Simulation summary

At the r2SCAN ΔSCF level, a W atom (bonded to 1 O at 1.95 Å, 1 N at 2.08 Å and 6 W at 2.72 to 3.32 Å; bonded to the added N; in the electrode's outer plane that the polarization points away from) at N on O's site (1.3 Å outside the electrode's outer plane that the polarization points away from) in a stack of W(001)/o-Hf₀.₅Zr₀.₅O₂/W(001) capacitor with an excess of 6.0 O/nm² (remark: atoms' shifts narrowly missed their lab check; one small model of the interface; the stack has a lower, rebuilt form) shows a Fermi-level-referenced W 4f7/2 binding energy (calibrated with one measured line) of 31.35 eV and a W 4f core-level shift (CLS) referenced to the mean binding energy within the electrode in the absence of the defect of 0.37 eV.